Simulation summary

Formula, Space group, Case, Theory, Remark, Indium-115 isotropic HFC constant [MHz], b(¹¹⁵In) (A∥ = a + 2b) [MHz]
bixbyite indium sesquioxide, Ia-3, "Zn_In–Ti_In, charge +1, spin 1/2, on the In site with 6 O at a mean 2.19 Å and the In site with 6 O at a mean 2.19 Å, about C1 symmetry, nucleus: In with 6 O at 2.15 to 2.19 Å, 2.16 Å from the atom with the most spin", DD-PBE0 on HSE06 geometries, "a lower, rearranged state exists; the isotropic part lacks core polarization", -118, -3.29